| compound | space group | system | theory | result |
|---|---|---|---|---|
| LiMgPdHg | F-43m, cubic | - | PET-OMat-S (machine-learned potential) | frequency of the lowest Γ-point optical mode (negative values denote imaginary frequencies) 112.3 cm-1 |
| WMoSe4 | - | free-standing 2D crystal, both in-plane lattice constants changed by -2% | Stillinger-Weber (force field) | frequency of the lowest Γ-point optical mode (negative values denote imaginary frequencies) 122.1 cm-1 |
| SnSiO4 | Cmmm | -1.6% uniaxial strain along [100] | PBEsol | frequency of the lowest Γ-point optical mode (negative values denote imaginary frequencies) 125.0 cm-1; direction-averaged optical dielectric constant 4.051 |
| Sc5InN6 | P4/mmm, tetragonal | - | vdW-DF-cx | frequency of the lowest Γ-point optical mode (negative values denote imaginary frequencies) -105.7 cm-1 |
| lanthanum orthoarsenate | I4_1/amd, tetragonal | - | r²SCAN | frequency of the lowest Γ-point optical mode (negative values denote imaginary frequencies) 89.15 cm-1; direction-averaged optical dielectric constant 3.377; zero-frequency electronic refractive index (directional average) 1.837; linear birefringence (e-ray index minus o-ray index) 0.105 |
| NbSe2F | P212121 | - | SevenNet-l3i5 (machine-learned potential) | frequency of the lowest Γ-point optical mode (negative values denote imaginary frequencies) 31.81 cm-1 |
| AlBNAs | R3m, rhombohedral | - | PBEsol | frequency of the lowest Γ-point optical mode (negative values denote imaginary frequencies) 151.5 cm-1 |
| Li4AsH | I4_1/a, tetragonal | - | PBE | frequency of the lowest Γ-point optical mode (negative values denote imaginary frequencies) 83.70 cm-1; direction-averaged optical dielectric constant 7.220; zero-frequency electronic refractive index (directional average) 2.687 |